Simulation summary

orthorhombic BaZnGa (space group No. 62), neutral gallium vacancy defect, 24-atom cell, from the pure elements
functional: PET-OMAD-S (machine-learned potential)
energy of formation: 1.09 eV

tetragonal Ca2MgPt4Si3 (space group No. 115), neutral silicon vacancy defect (5-fold site), 30-atom cell, from the pure elements
functional: r²SCAN
energy of formation: 2.07 eV

MoBiF6 (space group R-3), neutral Bi vacancy, 32-atom cell, from the pure elements
functional: HSE
remark: doubtful: it includes the strain energy of another functional's geometry
energy of formation: 2.07 eV

trigonal V3Mo5N8 (space group No. 164), neutral molybdenum vacancy defect (site 3 of 3), 32-atom cell, from the pure elements
functional: r²SCAN
energy of formation: 1.37 eV

orthorhombic Co5Cu3 (space group No. 42), neutral cobalt vacancy defect (next to 8 Co and 4 Cu), 32-atom cell, Co-rich
functional: PET-OMat-S (machine-learned potential)
energy of formation: 1.47 eV

trigonal TlGeSbBr6 (space group No. 149), neutral bromine interstitial, 27-atom cell, from the pure elements
functional: HSE
remark: doubtful: it includes the strain energy of another functional's geometry
energy of formation: 1.42 eV

Hf2Nb2TiC5 (space group R3m), neutral Hf vacancy (site 2 of 2), 40-atom cell, from the pure elements
functional: MACE-MPA-0 (machine-learned potential)
energy of formation: 6.52 eV

tetragonal Mg6CrNiO8 (space group No. 123), neutral magnesium vacancy defect (site 2 of 3), 32-atom cell, from the pure elements
functional: GGA-PBEsol
energy of formation: 3.32 eV